First-principles data

compound; space group; functional; volume per atom [Å³ per atom]
RbBeSb; Cmce; r2SCAN meta-GGA; 35.2
NiInC; I4/mmm, #139; r2SCAN meta-GGA; 16.2
Sn5Ge4; R-3m, #166; r2SCAN meta-GGA; 29.5
Fe4Ir; I4/m; r2SCAN meta-GGA; 12.4